DFT results

Mo2Ti in I4/mmm, on the lattice of WMo2 / r²SCAN / D(E) averaged from about 0.2 eV below to about 0.2 eV above E_F 0.794 states/eV per atom / mean carrier speed at the Fermi energy 4.769 10⁵ m/s / polarization-averaged intraband plasma energy 6.201 eV / Drude ħω_p (ab-plane component) 6.872 eV / Drude plasma energy ħω_p along the c axis 4.572 eV / directionally averaged resistivity–mean free path product 7.592 10⁻¹⁶ Ω m²